Cs$_2$PbSbH (010) (space group P2$_1$/m), 13.9 Å thick film
functional: HISS
IP: 2.83 eV

TaRhAl2 (space group P4/mmm)
functional: MS0
density of electronic states g(E) within roughly 0.4 eV on either side of the Fermi level: 0.313 states/eV per atom

Nb$_6$AlSi$_2$C$_3$ (space group Cmcm)
functional: r2SCAN+rVV10
remark: doubtful: it includes the strain energy of another functional's geometry
mixing energy relative to Nb$_2$AlC and Nb$_2$SiC in the P63/mmc structure: 20.22 meV per atom

NiZn$_6$ (space group Cmcm), v$_\text{Zn}^{0}$ (next to 2 Ni and 7 Zn), cell size N$_{atoms}$ = 28
functional: GAM
density of electronic states g(E) within roughly 0.4 eV on either side of the Fermi level: 0.314 states/eV per atom

In3GaP4 (space group I-42m), neutral In interstitial, 32-atom cell
functional: r²SCAN
maximum atomic displacement in the host lattice: 2.264 Å

La$_2$Pd$_4$Ge$_3$As (space group P4mm), v$_\text{Ge}^{0}$ (site 3 of 3), cell size N$_{atoms}$ = 30
functional: BEEF-vdW
density of electronic states g(E) within roughly 0.4 eV on either side of the Fermi level: 0.607 states/eV per atom

Pt$_7$Ag$_5$ (space group Cm), Ga$_\text{Pt}$ (site 5 of 7), substituted fraction x = 1/21
functional: r²SCAN
density of electronic states g(E) within roughly 0.4 eV on either side of the Fermi level: 0.726 states/eV per atom

Na2SrCoO4 (space group I-4)
functional: PET-OMat-S+D3(BJ) (machine-learned potential)
C$_{44}$: 14.76 GPa
Poisson's ratio from the Hill-averaged bulk and shear moduli: 0.322
polycrystalline P-wave velocity: 5.234 km/s
transverse elastic wave velocity in the polycrystal: 2.683 km/s
elastic Debye temperature θ$_D$: 378.3 K

U2RhC2 (space group I4/mmm), (001) surface, 12.3 Å film
functional: r²SCAN
remark: doubtful
surface energy γ: 2.06 J/m^2

SrPbSn2O6 (space group Imm2), neutral O vacancy (site 2 of 3), 30-atom cell, from the pure elements
functional: HSE
ΔE$_f$: 4.22 eV

In$_4$N$_3$P (space group Pm), C$_\text{N}$ (site 2 of 3), substituted fraction x = 1/12
functional: r²SCAN
substitution energy: 2.43 eV

InGa$_5$N$_5$As (space group Cm)
functional: HSE
density of electronic states g(E) within roughly 0.4 eV on either side of the Fermi level: 0.035 states/eV per atom